Simulation summary

crystal	symmetry	case	theory	minimum Sn–Sn nearest-neighbor distance [Å]	closest Sn···Al contact [Å]	closest Sn···Ni contact [Å]	minimum Al–Al nearest-neighbor distance [Å]	closest Al···Ni contact [Å]	minimum Ni–Ni nearest-neighbor distance [Å]
cubic NiAl	Pm-3m	random substitution of aluminum by tin, 11.8 defects per 100 lattice sites, i.e. 24% of the Al sublattice	PBEsol	2.93	2.83	2.51	2.77	2.37	2.67